At the GFN1-xTB (tight binding) level, ordered PbS0.25Se0.5Te0.25 [P2/m] (biaxial ε∥ = -0.8%, (001) plane) (remark: without LO-TO splitting) shows an ω_max(Γ) of 226 1/cm. According to MS-PBEl, HfRu2P2 [I4/mmm] has an average DOS within approximately ±0.2 eV of the Fermi level of 0.325 states/eV per atom. At the r²SCAN level, molybdenum dinitride [P-6m2] (P = 2.5 GPa) shows a cell volume per atom of 9.4 Å3/atom. According to AM05, Ti2ZnN MAX phase (biaxial ε∥ = +2%, (0001) plane) has a cell volume per atom of 13.2 Å3/atom. According to GGA-PBEsol, Pt6AuAs [Fm-3m] (at the lattice parameters of Pt6AuSb) has a theoretical E_gap of 0.00 eV. According to r²SCAN, red copper oxide [Fm-3m] has a theoretical E_gap of 0.00 eV. When Cu2O (phase not stated) is measured, the band gap is 2.17 eV (single crystal, 4 to 77 K, series limit from empirical fit to n = 2 to 7 lines, at a temperature between 4 and 77 K, exciton absorption series limit). At the HISS level, ZrScRu2Co4C2 [I4/mmm] shows an average DOS within approximately ±0.4 eV of the Fermi level of 0.305 states/eV per atom, a spin polarisation near the Fermi level of 13.07 % and a maximum local spin moment of 1.551 Bohr magnetons. At the HSE level, MoRu2Al [P4/mmm] shows a theoretical E_gap of 0.00 eV. According to GGA-PBEsol, W8Al3B [P422] has a cell volume per atom of 14.4 Å3/atom. At the MACE-MPA-0 (machine-learned potential) level, Ti2V3Fe [R-3m] (remark: doubtful: it relaxed to a cell whose proportions differ from the given one's by over 8%) shows a cell volume per atom of 14.3 Å3/atom. At the EAM (force field) level, Pt2AgCu5 [P4/mmm] shows a K0 of 135 GPa. At the GGA-PBEsol level, ZrCo2Zn [Fm-3m] shows a lowest zone-centre optic mode frequency (negative when imaginary) of 201.7 1/cm. According to HSEsol, ZrTaAlC [P-6m2] has an average DOS within approximately ±0.2 eV of the Fermi level of 0.296 states/eV per atom. At the r²SCAN+SOC level, PbCdSn2Se4 [P2/m] (uniaxially strained by -0.75% along [100]) shows a cell volume per atom of 26.6 Å3/atom. At the MEAM (force field) level, rock-salt TiN [Fm-3m] (+1.2% biaxial strain in the (111) plane) shows an E_strained − E_unstrained of 4.222 meV/atom and an average in-plane stress (tensile positive) of 5.713 GPa. According to GGA-PBEsol, Zn6GeO8 [Fm-3m] has a formation enthalpy of -1.46 eV/atom. At the HSE level, CrSnO2 [P63/mmc] (+0.75% biaxial strain in the (11-20) plane) shows a cell volume per atom of 13.3 Å3/atom. According to GGA-PBEsol, LaTa2Ir2 [I4/mmm] (remark: without LO-TO splitting) has an ω_max(Γ) of 201 1/cm. At the HSE level, K2TlCl3 [Immm] (biaxial ε∥ = +1.5%, (100) plane) shows a lowest zone-centre optic mode frequency (negative when imaginary) of 40.79 1/cm. According to MACE-MPA-0 (machine-learned potential), KYRuH6 [F-43m] has a K0 of 61 GPa. According to r²SCAN+D3(BJ), NaLi2AgHfS4 [P-42m] has a low-frequency dielectric constant of 5.8. According to MACE-MPA-0 (machine-learned potential), indium antimonate [Cmcm] has a cell volume per atom of 15.2 Å3/atom. At the r²SCAN+SOC level, BaSi6N8O [Imm2] shows a theoretical min. direct gap of 4.906 eV. According to HSE, ordered SrPb2Sb1.5As0.5 [Cm] (remark: doubtful) has a CBM effective mass of 0.17 m0. According to r²SCAN, K2SnH6 [Fm-3m] has a formation enthalpy of -0.05 eV/atom. At the HSE level, NbRuNiAl [I-4m2] (P = 6 GPa) (remark: without LO-TO splitting) shows an ω_max(Γ) of 357 1/cm. According to PET-OMat-S (machine-learned potential), Y2N [I41/amd] has a lowest zone-centre optic mode frequency (negative when imaginary) of 124.7 1/cm. According to PET-OMat-S (machine-learned potential), HfRuRhGa [F-43m] has a cell volume per atom of 15.4 Å3/atom. At the HSE level, FeSi-type OsSi [P213] shows a theoretical min. direct gap of 1.227 eV. Experiment gives it a band gap of 0.34 eV (cubic FeSi type, 300 K). According to PET-OMat-S (machine-learned potential), MgSe2 [R-3m] (biaxial ε∥ = +1.2%, (0001) plane) has a cell volume per atom of 25.9 Å3/atom. According to r²SCANh, CsRb2TaSe4 [I-42m] has a theoretical E_gap of 3.00 eV. According to PET-OMat-S (machine-learned potential), CaCuO2 [P4/mmm] has a cell volume per atom of 12.0 Å3/atom.